{"formula": "SrHfO2", "sg": "R3m", "xc": "TPSS", "remark": "doubtful: it includes the strain energy of another functional's geometry", "formation enthalpy [eV/atom]": -2.45}
{"formula": "K4Ag2AsBi", "sg": "Amm2", "case": "+1.5% biaxial strain in the (001) plane", "xc": "PBEsol", "remark": "doubtful", "relative permittivity εr (electronic contribution, averaged over directions)": 7.766, "directionally averaged long-wavelength refractive index": 2.787}
{"formula": "La3AgGeS7", "sg": "P63", "case": "+1% (0001) biaxial strain", "xc": "r2SCAN", "effective mass of electrons [m_0]": 1.07}
{"formula": "carbon dioxide", "sg": "Ima2", "case": "biaxially strained by +2% in the (010) plane, cell otherwise fixed", "xc": "MACE-MPA-0 (machine-learned potential)", "total energy per atom referenced to zero strain [meV atom⁻¹]": 8.670, "mean in-plane normal stress in the tension-positive convention [GPa]": 6.906}